DFT results

Pt₈Ru (space group No. 162) was studied in r2SCAN meta-GGA, where its rigidity modulus equals 81 GPa and its Young's modulus E equals 221 GPa. Within r2SCAN meta-GGA, VNbC (space group No. 156) is found to have a rigidity modulus of 81 GPa and a Young's modulus E of 217 GPa. GaMn (space group No. 166) was studied in r2SCAN meta-GGA, where its rigidity modulus equals 55 GPa and its Young's modulus E equals 135 GPa. Within r2SCAN meta-GGA, Sn₂Zr₆ScN₆ (space group No. 166) is found to have a rigidity modulus of 101 GPa and a Young's modulus E of 254 GPa.